Crystal & Space group & Functional & non-SOC r2SCAN band gap [eV] \\
\hline
La$_2$AgAlSe$_5$ & Cmc2$_1$ & r²SCAN & 1.47 \\